Zr4AsSe5 (space group C2/m) was studied in r²SCAN, where its incompressibility equals 65 GPa.